First-principles data

[r2SCAN+rVV10] amorphous SiO2 surface with an OH density of 4.1 nm⁻², etch step (*O)3SiF + HF(g) → (*O)2SiF2 + *OH (HF breaking the Si-O back bond), at a site where one Si atom starts bonded to F at 1.59, O at 1.60, O at 1.63, O at 1.63 Å, 1.45 nm² cell (remark: this method missed its lab check on barriers; one patch of a glass that a learned potential made; one site of one small amorphous model; the reference surface relaxed to a lower form; the surface is metastable, as it has a lower form): Ea from the adsorbed state = 1.29 eV